optPBE-vdW run on calcite-type MgCO3, at 15 GPa finished: calculated min. direct gap = 5.596 eV